Computed values

* Ti3AlSi2 in P63/mmc: PET-MAD-S 1.6 (machine-learned potential) enthalpy of formation -0.31 eV per atom